First-principles data

We ran r²SCAN on a neutral W-site vacancy (site 2 of 3) in monoclinic C<sub>8</sub>Si<sub>5</sub>W<sub>3</sub> in Cm, monoclinic (32-atom simulation cell, with respect to the elemental phases) and found that its energy of formation is 2.0 eV.

We ran HSE on pilsenite (Bi<sub>4</sub>Te<sub>3</sub>) and found that its computed energy gap between occupied and unoccupied states is 0.032 eV.

When a (101) film of OSc<sub>2</sub> (thickness ≈ 12 Å, Lu substituted for the outermost Sc) is calculated with GGA-PBEsol, the mean density of states in a window of roughly ±0.2 eV centred on E<sub>F</sub> is 0.935 states/eV per atom.

We ran r²SCAN on Bi substituting for Sn (site 3 of 5) in Si6GeSn5 in Cm (1 in 15) and found that its mean density of states in a window of roughly ±0.4 eV centred on E<sub>F</sub> is 0.154 states/eV per atom.

When α-C<sub>2</sub>Y is calculated with r²SCAN, the mean density of states in a window of roughly ±0.2 eV centred on E<sub>F</sub> is 0.242 states/eV per atom and the mean magnitude of the group velocity on the Fermi surface is 9.649 10⁵ m/s.

We ran SOGGA on a neutral Bi vacancy (V_{Bi}) (site 1 of 2) in a sheet of Bi2 Br1 I1 O2 (calculated in a cell of 24 atoms) (remark: doubtful) and found that its WF is 7.2 eV.

When a C-on-N substitution (next to 1 Hf and 5 Ti) in tetragonal HfN<sub>4</sub>Ti<sub>3</sub> in I4/mmm, tetragonal (1/16 substitution) is calculated with GGA-PBEsol, the substitution energy is 1.8 eV.

We ran BEEF-vdW on the (010) surface of AgCu5 in Cmmm (10.9 Å film) (remark: doubtful: it includes the strain energy of another functional's geometry) and found that its surface energy is 1.4 J m⁻².

When Cs3RbAg2PAs in Pm is calculated with HSE, the mixing energy relative to Cs<sub>4</sub>Ag<sub>2</sub>PAs and Rb<sub>4</sub>Ag<sub>2</sub>PAs in the Amm2 structure is 2.861 meV/atom.

When trigonal Ba<sub>2</sub>F<sub>6</sub>Mg in P-3m1, trigonal is calculated with SevenNet-0 (machine-learned potential), the compression modulus is 69 GPa.

We ran r2SCAN+rVV10 on InSe in Pmmn and found that its mean density of states in a window of roughly ±0.4 eV centred on E<sub>F</sub> is 0.138 states/eV per atom.

When a Ti-on-Cr substitution in trigonal Cr<sub>2</sub>O<sub>6</sub>Y in P-31m, trigonal (1/6 substitution) is calculated with r²SCAN, the mean density of states in a window of roughly ±0.4 eV centred on E<sub>F</sub> is 0.334 states/eV per atom, the spin polarization near the Fermi level is 100 %, the total magnetic moment per cell is 7 Bohr magnetons and the largest on-site spin moment is 1.519 Bohr magnetons.